Simulation summary

Calculations on a neutral Al-on-Ga antisite (site 2 of 3) in In2Ga3Al3N8 (Cm) (32-atom cell) with r2SCAN yield a mean radial displacement of the defect's first coordination shell (positive outward) of -0.046 Å and a maximum host-atom displacement Δr<sub>max</sub> of 0.058 Å.

Calculations on a neutral Se-on-Te antisite in Pb4SSe2Te (R3m) (32-atom cell) with r2SCAN yield a mean radial displacement of the defect's first coordination shell (positive outward) of -0.087 Å and a maximum host-atom displacement Δr<sub>max</sub> of 0.158 Å.